Computed values

TaNbMo<sub>2</sub>C<sub>3</sub> (R3m) was studied in PET-MAD-S 1.6 (machine-learned potential), where its bulk modulus K equals 253 GPa.